Calculated properties

| formula | theory | binding energy [meV/Å²] | spacing [Å] | interface dipole [eV] |
|---|---|---|---|---|
| 2D heterostructure SnS2/MoO3 | r2SCAN+rVV10 | 9.15 | 2.875 | -0.02 |
| SiH on PdSe2 | r2SCAN+rVV10 | 9.99 | 2.357 | -0.08 |